First-principles data

According to rev-vdW-DF2, an ordered monolayer of the thiol C6H5F9S (R-SH → RS* + H*, R = 1H,1H,2H,2H-perfluorohexyl, H* on a surface anion) on clean GaN(10-10) (2.43 molecules per nm², 2 per cell) (remark: not checked against measurements) has an energy of reaction per attached molecule starting from the unfunctionalised substrate and the gas (negative if downhill) of -3.11 eV and an energy change per unit area on reaction of the gas with the uncoated surface (negative if energy is released) of -7.6 eV/nm². At the optB88-vdW on rev-vdW-DF2 geometries level, an ordered monolayer of the silanetriol C6H7F9O3Si (O-H* + R-Si(OH)3 → O-Si(OH)2R* + H2O, R = 1H,1H,2H,2H-perfluorohexyl) on β-Si3N4(0001) with 6.0 OH and 6.0 NH per nm² (2 molecules per nm², 1 per cell) (remark: not checked against measurements; the silanes aren't cross-linked; the uncoated surface has a lower, rebuilt form) shows an energy of reaction per attached molecule starting from the unfunctionalised substrate and the gas (negative if downhill) of -1.44 eV. According to optB88-vdW on rev-vdW-DF2 geometries, an ordered monolayer of the alcohol C12H26O (R-OH → RO* + H*, R = dodecyl, H* on a surface anion) on bare tetragonal SrTiO3(001), SrO-ended (3.3 molecules per nm², 1 per cell) (remark: not checked against measurements) has an energy of reaction per attached molecule starting from the unfunctionalised substrate and the gas (negative if downhill) of -2.67 eV. At the rev-vdW-DF2 level, an ordered monolayer of the thiol C6H5F9S (R-SH → RS* + H*, R = 1H,1H,2H,2H-perfluorohexyl, H* on a surface anion) on clean rutile SnO2 (110) surface (3.11 molecules per nm², 2 per cell) (remark: not checked against measurements; sensitive to the slab's thickness) shows an energy of reaction per attached molecule starting from the unfunctionalised substrate and the gas (negative if downhill) of -2.19 eV and an energy change per unit area on reaction of the gas with the uncoated surface (negative if energy is released) of -6.8 eV/nm². At the r2SCAN+rVV10 on rev-vdW-DF2 geometries level, an ordered monolayer of the sulfonic acid C6H6O3S (R-SO3H → RSO3* + ½ H2, R = phenyl) on clean rhodium (111) surface (3.22 molecules per nm², 1 per cell) (remark: not checked against measurements) shows an energy of reaction per attached molecule starting from the unfunctionalised substrate and the gas (negative if downhill) of -1.71 eV and a work function of the unfunctionalized surface of 5.25 eV. At the optB88-vdW on rev-vdW-DF2 geometries level, an ordered monolayer of the phosphonic acid C6H6F9O3P (R-PO(OH)2 → RPO3H* + H*, R = 1H,1H,2H,2H-perfluorohexyl, H* on a surface anion) on clean rutile TiO2 (110) surface (2.09 molecules per nm², 2 per cell) (remark: not checked against measurements; sensitive to the slab's thickness) shows an energy of reaction per attached molecule starting from the unfunctionalised substrate and the gas (negative if downhill) of -3.45 eV. According to r2SCAN+rVV10 on rev-vdW-DF2 geometries, an ordered monolayer of the thiol C8H18S (R-SH → RS* + ½ H2, R = octyl) on bare CoSi2(111), ending in a Si-Co-Si trilayer (3.28 molecules per nm², 2 per cell) (remark: not checked against measurements) has an energy of reaction per attached molecule starting from the unfunctionalised substrate and the gas (negative if downhill) of -2.19 eV and a work function of the unfunctionalized surface of 5.34 eV. According to optB88-vdW on rev-vdW-DF2 geometries, an ordered monolayer of the phosphonic acid C11H26NO3P (R-PO(OH)2 → RPO3H* + ½ H2, R = 11-aminoundecyl) on clean gold (111) surface (3.43 molecules per nm², 1 per cell) (remark: not checked against measurements; without the herringbone reconstruction) has an energy of reaction per attached molecule starting from the unfunctionalised substrate and the gas (negative if downhill) of -1.83 eV. At the optB88-vdW on rev-vdW-DF2 geometries level, an ordered monolayer of the phosphonic acid C6H6F9O3P (R-PO(OH)2 → RPO3H* + ½ H2, R = 1H,1H,2H,2H-perfluorohexyl) on clean aluminum (111) surface (3.63 molecules per nm², 1 per cell) (remark: not checked against measurements; a thicker slab binds a little more weakly) shows an energy of reaction per attached molecule starting from the unfunctionalised substrate and the gas (negative if downhill) of -3.39 eV. According to BEEF-vdW on rev-vdW-DF2 geometries, an ordered monolayer of the sulfonic acid C12H26O3S (R-SO3H → RSO3* + H*, R = dodecyl, H* on a surface anion) on bare Ga2O3(010) in its β phase (4.37 molecules per nm², 3 per cell) (remark: not checked against measurements; the uncoated surface has a lower, rebuilt form) has an energy of reaction per attached molecule starting from the unfunctionalised substrate and the gas (negative if downhill) of -3.03 eV. At the optB88-vdW on rev-vdW-DF2 geometries level, an ordered monolayer of the amine C6H7N (R-NH2 → RNH2*, R = phenyl) on clean RuO2(110) (3.4 molecules per nm², 2 per cell) (remark: not checked against measurements; r2SCAN+rVV10's magnetism here may be an artefact; without spin, though the layer may be magnetic) shows an energy of reaction per attached molecule starting from the unfunctionalised substrate and the gas (negative if downhill) of -2.26 eV. According to optB88-vdW on rev-vdW-DF2 geometries, an ordered monolayer of the phosphonic acid C11H25O3P (R-PO(OH)2 → RPO3H* + ½ H2, R = undecyl) on clean platinum (111) surface (3.75 molecules per nm², 1 per cell) (remark: not checked against measurements) has an energy of reaction per attached molecule starting from the unfunctionalised substrate and the gas (negative if downhill) of -2.17 eV.